rev-vdW-DF2 predicts that Rh(acac)(cod) adsorbed on Rh(111) precovered with 11.4 Al per nm² (1.57 nm² cell, acac: acetylacetonate, cod: 1,5-cyclooctadiene) (remark: a bond is so stretched that an adsorbate may be little more than its pieces; the layer has a lower arrangement that the search missed; the search may have missed a lower arrangement of the layer) has a shortest Rh-Al distance (adsorbate Rh, surface Al) of 2.43 Å, a shortest O-Al distance (adsorbate O, surface Al) of 1.77 Å, a shortest C-Al distance (adsorbate C, surface Al) of 2.09 Å, a longest carbon-carbon bond length in the adsorbate of 1.54 Å, a longest C–O bond in the adsorbed species of 1.50 Å and a longest Rh–C bond in the adsorbed species of 2.36 Å.